Calculated properties

1. amorphous In-Ga mixed oxide with a molar In-to-Ga ratio of 1:5, Ga atom (bonded to 4 O and 1 H; to 5 O without the defect; 1.78 Å from the defect) at an O vacancy holding one H (charge +1; as H on metal; the missing O was bonded to 3 Ga; nearest metals Ga at 1.7 Å, Ga at 2.1 Å, Ga at 2.2 Å, Ga at 3.4 Å and Ga at 3.6 Å): LAK on r2SCAN geometries (remark: such values missed their lab check; a learned potential made the glass; the structure isn't a minimum in HSE06; the sign means little, as η is near 1) ⁷¹Ga C_Q 30.8 MHz
2. HCOOH* dissociation to CHOH* + O* on CH2CHCH2/Ir(111) with 2.9 CH2CHCH2 species/nm², 1.03 nm² cell: harmonic transition-state theory on r2SCAN+rVV10//rev-vdW-DF2 (remark: the same calculation in rev-vdW-DF2 missed its lab check on clean surfaces' barriers; any barrier to entering the layer is left out) log10 γ (reaction probability per gas-phase collision with the surface, no blocking by the layer, 300 °C) -5.4
3. AlN(0001) (0.75 ML OH and 0.25 ML H2O filling the Al top sites) + 1.0 HCl adsorbed per nm², 1.00 nm² cell: HSE06//r2SCAN+rVV10 (remark: a rebuilt layer, which a real surface needn't reach; the polar slab has an unscreened field; the starting surface has a lower form) shift of the vacuum level from the unmodified surface, relative to the potential deep in the slab 0.81 eV
4. H interstitial in amorphous In-W-O (In:W = 14:1): HSE06 (relaxed in HSE06) (remark: a learned potential made the glass; not checked against measurements; the RPA puts such levels lower in energy; single trapped electrons weren't searched, and may be lower in hybrids) site-to-site standard deviation of the charge transition level ε(+1/-1) with the -1 state restricted to the hydride 0.17 eV
5. monoclinic HfO2, S atom occupying an O lattice site neighboring a Ba atom occupying a Hf lattice site, charge -1, spin 1/2, on the O site with 3 Hf at a mean 2.08 Å, about C1 symmetry, nucleus: O with 3 Hf at 2.06 to 2.25 Å and 1 S at 2.31 Å, 2.31 Å from the atom with the most spin: r2SCAN on HSE06 geometries (remark: this charge is never the stable one) quadrupolar coupling constant χ of oxygen-17 -3.08 MHz, N↑ − N↓ in the atom's Voronoi cell 0.282 electrons
6. gaseous Ru(allyl)2(CO)2, name: bis(allyl)dicarbonylruthenium: binary-encounter-Bethe (BEB) theory on Hartree-Fock orbitals with an ωB97M-V threshold (remark: not checked against measurements) ⟨σ_ion v⟩ for Maxwellian electrons at kT_e = 2 eV 8.4e-16 m³/s
7. MoP [P-6m2], Cl migration by the interstitial mechanism, on the way Cl takes a site of P and pushes that atom out, at the highest saddle for diffusion in three dimensions, Cl next to 3 P and 4 Mo, host P displaced off the lattice sites: DFT-r2SCAN lower vibrational energy ħω of Cl perpendicular to the migration path (host atoms fixed) 40 meV, higher Cl vibrational frequency ħω normal to the jump path in a rigid host lattice 63 meV
8. amorphous In-Ga mixed oxide with a molar In-to-Ga ratio of 2:1, O atom (neighbours Ga at 1.92 Å (which has 5 O), In at 2.04 Å (5 O), In at 2.13 Å (5 O)), defect-free, quenched sample 3, 1 eV broadening, energy scale calibrated to ZnO's measured peak: r2SCAN with a full core hole (remark: not checked against measurements; a learned potential made the glass) oxygen K-edge photoabsorption cross section at peak 1 of 5 0.60 Mb, O K-edge XANES peak height (absolute cross section, 2nd of 5 peaks) 0.77 Mb, σ_peak (O K-edge XAS, peak 3 of 5) 0.81 Mb, σ_peak (O K-edge, peak 4 of 5) 0.70 Mb, σ_peak (O K-edge, peak 5 of 5) 0.49 Mb
9. ZrCl4 on 1 ML OH-capped Si(111) (one OH atop each top Si), coverage 0.87 per nm², intact: RPBE-D3//r2SCAN+rVV10 (remark: not checked against measurements; an idealized termination; at best metastable, as a reacted form is lower in r2SCAN+rVV10) adsorption energy (negative if bound) -0.66 eV
10. substitutional Ru on a Ti site at the C54 TiSi2(001)/bilayer graphene coincidence interface, one solute atom per 0.59 nm², matched at 1:4 surface cells, rotated by 0.1°, graphene strained by -2.8% and -3.4%, with a the shortest axis and c the longest: r2SCAN+rVV10 (remark: not checked against measurements; an idealized interface, with no sites tried inside the graphene) lowest segregation energy, referenced to a substitutional site in bulk TiSi2 (negative values favour segregation) -0.40 eV
11. (110) slab in vacuum with 10 cation layers cleaved from bulk rock-salt GaN (space group Fm-3m), 2×2 cell, with 5 H2O taken up on each face per 50 Å² cell: r2SCAN+rVV10 (remark: not checked against measurements; sensitive to the arrangement of H) magnitude of the vacuum potential step across the slab 0.02 eV
12. a-InGaZnO (In:Ga:Zn = 2:3:1), O atom (bonded to 2 In, 1 Ga and 1 Zn; 3.52 Å from the defect) at an O vacancy holding two H (charge 0; as two H on metals; the missing O was bonded to 1 In and 2 Ga; nearest metals Ga at 1.8 Å, In at 2.2 Å, Ga at 2.4 Å, Ga at 3.4 Å and Ga at 3.8 Å): LAK on r2SCAN geometries (remark: such values missed their lab check; a learned potential made the glass) nuclear quadrupole coupling constant C_Q of ¹⁷O -2.35 MHz
13. bare, unpassivated (101) surface of the anatase polymorph of TiO2, Si atom (in Cl2HSi; bonded to H and 2 Cl, and to O of the surface) of reacted SiHCl3 (split into Cl2HSi (on O and Ti) and Cl (on Ti)), coverage 0.86 per nm²: r2SCAN on r2SCAN+rVV10 geometries (remark: other products may be lower) ground-state q_Bader(Si) 2.90 e, Si Bader charge (core-hole state, incl. hole charge) 2.43 e, ΔN_Bader of the adsorbate (core-hole state minus ground state, overestimates charge transfer) 0.32
14. amorphous Ga-Zn mixed oxide with a molar Ga-to-Zn ratio of 5:1, Ga atom (bonded to 6 O; 3.55 Å from the defect) at interstitial H (charge +1; as a hydroxyl; nearest metals Ga at 2.5 Å, Ga at 2.6 Å, Ga at 3.1 Å, Ga at 3.4 Å and Ga at 3.5 Å): LAK on r2SCAN geometries (remark: such values missed their lab check; a learned potential made the glass; the sign means little, as η is near 1) ⁷¹Ga C_Q 6.5 MHz
15. reaction Ru(acac)2(CO)2* → Ru(CH3C(O)CC(CH3)O)(acac)(CO)2* + H* on Al-terminated RuAl(100) precovered with 22.3 Ru per nm², 1.61 nm² cell, acac: acetylacetonate: harmonic transition-state theory on optB88-vdW//rev-vdW-DF2 (remark: the same calculation in rev-vdW-DF2 missed its lab check on clean surfaces' barriers; the program warned about an electronic state; the search may have missed a lower arrangement of the layer; may be too fast, as any rise to the separated fragments isn't counted) log₁₀ of the forward rate constant kf (s⁻¹) at 200 °C 5.9, log₁₀ of the forward rate constant kf (s⁻¹) at 300 °C 7.2, log₁₀ of the forward rate constant kf (s⁻¹) at 400 °C 8.2, reactive sticking coefficient at 300 °C (log10) 0.0
16. amorphous Ga-Zn mixed oxide with a molar Ga-to-Zn ratio of 1:1, Ga atom (with a share of the trapped electrons; neighbours O at 1.87, 1.93 and 2.02 Å; nearest metal Zn at 2.50 Å; 1.72 Å from the defect) at an O vacancy holding one H (charge -1; as H on metal; the missing O was bonded to 2 Ga and 1 Zn; nearest metals Zn at 1.7 Å, Ga at 1.7 Å, Ga at 2.1 Å, Zn at 3.4 Å and Ga at 3.5 Å): DFT-r2SCAN (remark: not checked against measurements; a learned potential made the glass; metals trap two of the electrons; without the cell's charged background, about 0.2 eV higher per unit of positive charge; with the core hole its sign may differ) initial-state chemical shift of the Ga 1s binding energy from its mean in the defect-free film -0.31 eV, initial-state Ga 1s core-level shift (CLS) from the same atom's binding energy in the pristine structure -0.37 eV